Calculated properties

Task: estimate the MACE-MPA-0 (machine-learned potential) result for tetragonal In3AlP2Sb2 in P-4m2, No. 115.
Answer: c44 29.79 GPa, νH 0.325, theoretical Vickers hardness (Hv, empirical model) 3.366 GPa, polycrystalline P-wave velocity 4.211 km s⁻¹, transverse wave speed cT in a polycrystalline solid 2.144 km s⁻¹ and Debye temperature (elastic) 232.9 K

Task: estimate the PET-OMAD-S (machine-learned potential) result for tetragonal indium gallium aluminum arsenide In2GaAl2As5 in I-4m2, No. 119 (with the lattice vectors of In2GaAl2Sb5).
Answer: c44 27.27 GPa, νH 0.060, polycrystalline P-wave velocity 3.691 km s⁻¹, transverse wave speed cT in a polycrystalline solid 2.525 km s⁻¹ and Debye temperature (elastic) 260.4 K

Task: estimate the PET-OMat-S (machine-learned potential) result for tetragonal lead cadmium sulfide Pb6CdS7 in I4/mmm, No. 139.
Answer: c44 11.17 GPa, νH 0.270, polycrystalline P-wave velocity 3.183 km s⁻¹, transverse wave speed cT in a polycrystalline solid 1.788 km s⁻¹ and Debye temperature (elastic) 198.9 K

Task: estimate the SevenNet-l3i5 (machine-learned potential) result for trigonal calcium iridium rhodium oxide CaIrRhO6 in P-31m, No. 162.
Answer: c44 30.20 GPa, νH 0.325, polycrystalline P-wave velocity 4.588 km s⁻¹, transverse wave speed cT in a polycrystalline solid 2.338 km s⁻¹ and Debye temperature (elastic) 330.8 K

Task: estimate the PET-OMAD-S (machine-learned potential) result for tetragonal titanium indium gallium nitride Ti6InGaN2 in P4/mmm, No. 123.
Answer: c44 48.98 GPa, νH 0.352, polycrystalline P-wave velocity 6.026 km s⁻¹, transverse wave speed cT in a polycrystalline solid 2.881 km s⁻¹ and Debye temperature (elastic) 401.8 K

Q: What does r2SCAN give for cubic WCo7 intermetallic in Fm-3m, No. 225?
A: The c44 is 157.2 GPa, the maximum spin magnetic moment on a single atom is 2.128 μB, the orbital magnetic moment μL of the most magnetic species is 0.062 μB, the νH is 0.331, the polycrystalline P-wave velocity is 5.684 km s⁻¹ and the transverse wave speed cT in a polycrystalline solid is 2.858 km s⁻¹.

Q: What does SevenNet-0 (machine-learned potential) give for tetragonal cesium silver cadmium sulfide CsAgCdS2 in I-4m2, No. 119?
A: The c44 is 7.34 GPa, the νH is 0.299, the polycrystalline P-wave velocity is 2.586 km s⁻¹, the transverse wave speed cT in a polycrystalline solid is 1.384 km s⁻¹ and the Debye temperature (elastic) is 151.9 K.

Q: What does PET-OMAD-S (machine-learned potential) give for In6GaAs6Sb in R3m?
A: The c44 is 22.65 GPa, the νH is 0.293, the theoretical Vickers hardness (Hv, empirical model) is 3.802 GPa, the polycrystalline P-wave velocity is 3.933 km s⁻¹, the transverse wave speed cT in a polycrystalline solid is 2.128 km s⁻¹ and the Debye temperature (elastic) is 231.8 K.